1. SiO2 α-quartz (0001) surface with 9.7 geminal SiOH per square nanometre after addition of 5.6 HCl per square nanometre, one impact of a neutral 25 eV Ar atom, normal incidence, aimed 0.1 Å from the highest Si atom, on a line passing 1.22 Å from an Cl 0.6 Å above the top and 0.10 Å from an Si 1.1 Å below the top, slab at 0 K: r²SCAN molecular dynamics (remark: not checked against measurements; the total energy wasn't well conserved; one trajectory, not a mean) final kinetic energy of the scattered Ar atom 0.59 eV, retained energy fraction of reflected Ar 2.4 %
2. Si0.5Ge0.5(100)-(2×1), with one Cl on each dimer atom, one impact of a neutral 25 eV Ar atom, incident along the normal, aimed at a point 0.1 Å from the highest Si atom, on a line that passes 0.64 Å from Cl 1.9 Å above the top and 0.10 Å from Si at the top, slab at 0 K: r²SCAN molecular dynamics (remark: not checked against measurements; one trajectory, not a mean) final kinetic energy of the scattered Ar atom 0.32 eV, retained energy fraction of reflected Ar 1.3 %, polar emission angle of reflected argon, measured from the target normal 15 degrees, scattering angle of reflected Ar relative to the incident direction 165 degrees, kinetic energy of the GeCl2 ejected from the front 1.09 eV, exit angle of the GeCl2 ejected from the front (from the normal) 14 degrees
3. initially bare W(110), after adding 14.2 F per nm², one impact of a neutral 25 eV Ar atom, incident along the normal, aimed at a point 0.1 Å from the highest atom, which is F, on a line that passes 0.08 Å from F 1.6 Å above the top and 1.37 Å from W at the top, slab at 0 K: r²SCAN molecular dynamics (remark: not checked against measurements; one trajectory, not a mean) final kinetic energy of the scattered Ar atom 1.38 eV, retained energy fraction of reflected Ar 5.5 %, polar emission angle of reflected argon, measured from the target normal 40 degrees, scattering angle of reflected Ar relative to the incident direction 140 degrees
4. β-Si3N4(0001) with 6.0 OH and 6.0 NH per nm², one impact of a neutral 50 eV Ar atom, incident along the normal, on a line that passes 1.51 Å from H 1.1 Å above the top and 0.44 Å from H 0.5 Å above the top, slab at 0 K: r²SCAN molecular dynamics (remark: not checked against measurements; one trajectory, not a mean) final kinetic energy of the scattered Ar atom 6.02 eV, retained energy fraction of reflected Ar 12.0 %, polar emission angle of reflected argon, measured from the target normal 10 degrees, scattering angle of reflected Ar relative to the incident direction 170 degrees